{"compound": "La6Mg22Al", "space_group": "Fm-3m, #225", "method": "DFT (r2SCAN)", "imaginary part of the interband dielectric function at 3 eV": 11, "imaginary part of the interband dielectric function at 5 eV": 2.9}
{"compound": "Y2AuZn7", "space_group": "P-4m2, #115", "method": "DFT (r2SCAN)", "imaginary part of the interband dielectric function at 3 eV": 8.3, "imaginary part of the interband dielectric function at 5 eV": 7.8}